First-principles data

Q: What does r²SCAN+rVV10 give for CrOCl (chromium(III) oxychloride) in Pmmn?
A: The ΔH_f is -2.0 eV per atom.
Experiment gives it a formation enthalpy of -566.47 kJ/mol (298 K).

Q: What does WC give for BiSb3O2S4 in Cm?
A: The ΔH_f is -0.7 eV per atom.

Task: estimate the HSE06 result for HgTi2Br4 in C2/m (remark: doubtful: it includes the strain energy of another functional's geometry).
Answer: ΔH_f -1.1 eV per atom

Task: estimate the HSE06 result for La2Mg6Ge3 in P-62m (remark: doubtful: it includes the strain energy of another functional's geometry).
Answer: ΔH_f -0.5 eV per atom

Q: What does BEEF-vdW give for Au2Zn2In in I4/mmm (remark: doubtful: it includes the strain energy of another functional's geometry)?
A: The ΔH_f is -0.1 eV per atom.

Task: estimate the r²SCAN-L result for Sn3Cu10 in P63/m (remark: doubtful: it includes the strain energy of another functional's geometry).
Answer: ΔH_f 0.0 eV per atom

Task: estimate the r2SCAN result for Nb2La2CaBa3O12 in Pm.
Answer: ΔH_f -3.3 eV per atom

Q: What does HSE06 give for AgZr2Sc2 in I4/mmm (remark: doubtful: it includes the strain energy of another functional's geometry)?
A: The ΔH_f is -0.1 eV per atom.

Q: What does HSE06 give for InZn7Ca2 in P-4m2?
A: The ΔH_f is -0.2 eV per atom.

Task: estimate the MACE-MPA-0+D3(BJ) (machine-learned potential) result for a 2D sheet of TaNaOCl4 in C2/m (1 layer thick).
Answer: ΔH_f -1.9 eV per atom

Task: estimate the SevenNet-l3i5 (machine-learned potential) result for Pd8CuIn2 in C2/m.
Answer: ΔH_f -0.3 eV per atom

Q: What does PBEsol give for Bi2S2Se in Immm?
A: The ΔH_f is -0.3 eV per atom.

Q: What does LDA give for PdNiPt2Hf4Ge4 in Cm (remark: doubtful: it includes the strain energy of another functional's geometry)?
A: The ΔH_f is -0.9 eV per atom.

Task: estimate the PBEsol result for AlGa3Sc2N6 in Cmmm.
Answer: ΔH_f -0.9 eV per atom

Q: What does TM give for Al2IrSc in Cmcm (remark: doubtful: it includes the strain energy of another functional's geometry)?
A: The ΔH_f is -0.8 eV per atom.

Q: What does r²SCAN+rVV10 give for ThSrBr6 in Pmma (remark: doubtful: it includes the strain energy of another functional's geometry)?
A: The ΔH_f is -2.3 eV per atom.